First-principles data

| formula | system | functional | remark | core-level C 1s binding-energy shift (relative to C bonded to 3 H and C in gaseous Sb(OEt)3) [eV] |
|---|---|---|---|---|
| low-cristobalite SiO₂ (101) facet terminated by single silanols at 4.9/nm² | C atom (in C2H5OSb; bonded to 3 H and C) of the adsorbed product of the step O-Sb(OEt)2* + H → O-Sb(OEt)* + EtOH (earlier: Sb(OEt)3 binds at O-H and loses OEt as EtOH), coverage 0.61 per nm² | HSE06 ΔSCF on r2SCAN+rVV10 geometries | not checked against measurements; the product may have lower forms; less sure, as electrons probably drifted into a level that the hole pulls down | -0.50 |